r2SCAN gives In<sub>5</sub>IrZr in P4/mmm, tetragonal a density of states within about 0.4 eV of the Fermi level of 0.404 states/eV per atom.
HSE06 predicts that Ga at the C position (GaC) in FeMgCs<sub>2</sub>C<sub>6</sub>N<sub>6</sub> in Fm-3m, cubic (1 of 12 replaced) has a mean distance from the doped site to its nearest neighbour of 1.747 Å and a change in volume per atom of 5.556 %.